Simulation summary

interstitial carbon near the interfaces of SiO2 on the polar basal faces of 4H-SiC, 0.7 Å into the 4H-SiC from interface 2, the C face, (000-1), of 4H-SiC against SiO2, bonded to 1 C + 3 Si at charge +2, bonded to 1 C + 1 H + 2 Si at charge -2; HISS (remark: one site in one model; shallow levels aren't counted; the defect moves or rebonds away from this site; its depth differs with its charge); stable charge with the Fermi level at the VBM of 4H-SiC 2 e; stable charge with the Fermi level at the CBM of 4H-SiC -1 e
Co(CO)4/CoAl(110) with mixed Al/Co termination; optB88-vdW//rev-vdW-DF2 (remark: the same calculation in rev-vdW-DF2 missed its lab check on binding energies; some starts fell apart, so it may be short-lived); harmonic free energy of adsorption at 10 Pa (200 °C) -2.32 eV; harmonic free energy of adsorption at 10 Pa (300 °C) -2.02 eV; harmonic free energy of adsorption at 10 Pa (400 °C) -1.73 eV
rearranged form of bare β-Ga2O3(010), after replacing 10.2 O per nm² by S, surface area of 1.37 nm² per cell; HSE06//r²SCAN+rVV10 (remark: a rebuilt layer, which a real surface needn't reach); highest occupied level of the slab's upper half (relative to vacuum) -7.17 eV; lowest unoccupied level of the slab's upper half (relative to vacuum) -3.59 eV
dissociation step EtC5H5(ad) → EtC5H4(ad) + H(ad) on the Rh(211) facet, EtCpH: 1-ethylcyclopentadiene; harmonic transition-state theory on r²SCAN+rVV10//rev-vdW-DF2 (remark: the same calculation in rev-vdW-DF2 missed its lab check on barriers; the slab's lower magnetic state isn't used); log10 of the forward rate constant in s⁻¹ (200 °C) 8.3; log10 of the forward rate constant in s⁻¹ (300 °C) 9.2; log10 of the forward rate constant in s⁻¹ (400 °C) 9.8; log10 of the backward rate constant in s⁻¹ (300 °C, per site at unit coverages) 4.5; log10 of the reaction probability per collision from the gas (300 °C) 0.0
Si(100) 2×1 with both atoms of every dimer bearing one H, etch step (*Ge)2(*GeH)SiF + HF(g) → (*Ge)(*GeH)SiF2 + *GeH (HF breaking the Si-Ge back bond; Ge in place of three of the site's Si neighbours), surface area of 1.18 nm² per cell; rev-vdW-DF2//r²SCAN+rVV10 (remark: r2SCAN+rVV10 missed its lab check on barriers); activation barrier (from the adsorbed state) 1.42 eV; transition-state energy (relative to the separated reactants) 1.09 eV; reverse barrier 1.72 eV
a-InGaZnO (In:Ga:Zn = 3:2:1), Ga atom (bonded to 4 O; 2.44 Å from the defect) at an O vacancy holding one H (charge -1; as H on metal; the missing O was bonded to 3 In and 1 Ga; nearest metals Ga at 1.6 Å, In at 1.7 Å, In at 2.3 Å, In at 2.5 Å and Ga at 3.7 Å); DFT (r2SCAN) (remark: not checked against measurements; a learned potential made the glass; it may ionize in a larger cell; metals trap two of the electrons, and in HSE06 such forms are almost never as stable as charge +1; without the cell's charged background, about 0.2 eV higher per unit of positive charge; with the core hole its sign may differ); initial-state Ga 1s binding-energy shift (relative to its element's mean in the defect-free film) -0.04 eV; initial-state Ga 1s binding-energy shift (relative to the same atom without the defect) -0.17 eV
B substituting for Si at the coincidence interface of C54 TiSi2(001) with Si-terminated 3C-SiC(111), substituting for Si 0.8 Å from the interface plane, one solute atom per 0.59 nm², matched at 3:7 surface cells, rotated by 10.7°, SiC strained by 1.6% and 1%, with a the shortest axis and c the longest; DFT (r2SCAN) (remark: not checked against measurements; an idealized interface, with no sites tried inside the SiC; the solute relaxes over 1 Å off that site); segregation energy from a substitutional site in bulk TiSi2 (negative if bound) -1.16 eV
beta-Si3N4 (P63/m), Rh on Si's site, in its lowest form at each charge; hybrid DFT (HSE06) (remark: not checked against measurements); relaxation volume (charge -1, Fermi level at the valence band top) 8.6 Å³; relaxation volume (charge -1, Fermi level at the conduction band bottom) 6.4 Å³